Computed values

HgSc2Se4 (space group P2/m) / r2SCAN+rVV10 / average volume per atom: 25.7 A^3/atom
Mg2AlTaO6 (space group R3) / r2SCAN meta-GGA / modulus of rigidity: 98 GPa / modulus of elasticity: 248 GPa
Cu2Hg3S4 (space group P-1) / r2SCAN+rVV10 / ΔEf: -0.20 eV per atom
NaHfIrSn (space group F-43m) / HSE06 hybrid DFT / calculated smallest direct band-gap energy Eg,dir: 2.27 eV
CoFe2CrO6 (space group R3) / r2SCAN+U / magnetic moment per atom: 0.30 μB/atom
Cd5S4Cl2 (space group Cm) / r2SCAN+rVV10 / magnetic moment per atom: 0.00 μB/atom
Cs2(PF6)I (space group P312) / r2SCANh / average volume per atom: 32.6 A^3/atom
KPtTl3 (space group Pm-3m) / DFT (PBE) / ΔEf: -0.05 eV per atom
GdAlSi (space group P-6m2) / r2SCAN meta-GGA / B0: 87 GPa
Ca3In2As4 (space group Pnnm), start: r²SCAN / GW (G0W0@r2SCAN) / calculated E_gap: 1.07 eV
Pb2P2Se6 (space group P2_1/c) / HSE06 hybrid DFT / calculated smallest direct band-gap energy Eg,dir: 2.50 eV
Cu2O(OH)F (space group Cc) / r2SCAN meta-GGA / ΔEf: -1.04 eV per atom
Fe6CuGa (space group Fm-3m) / r2SCAN meta-GGA / highest magnetic moment on any atom: 2.74 μ_B / magnetisation μ0M: 1.91 T / Fermi-level spin polarization magnitude: 73 % / FM stabilisation energy against the most favourable competing order: 139 meV per magnetic atom
YIrPb (space group P-62m) / r2SCAN meta-GGA / modulus of rigidity: 44.8 GPa / modulus of elasticity: 119 GPa
Cu2SnBr6 (space group P-1) / r2SCAN+rVV10 / ρ: 5.03 g cm⁻³ / formation energy with respect to competing phases: 13 meV per atom
MnFe3B (space group Cmcm) / r2SCAN meta-GGA / magnetic moment per atom: 1.98 μB/atom